Simulation summary

gas-phase reaction Cu(mmp) → Cu + mmp, mmp: 1-methoxy-2-methyl-2-propoxo
functional: PBE0-D3(BJ)
shortest Cu-O bond length to the leaving ligand in the reactant: 1.822 Å
maximum Cu–O bond distance to the dissociating ligand in the undissociated reactant: 2.271 Å
overall Wiberg-Mayer bond order between the leaving ligand and the rest of the complex: 0.65
net charge on the dissociating ligand in the undissociated reactant from Bader analysis: -0.62 e
D$_e$ to unrelaxed fragments: 270 kJ/mol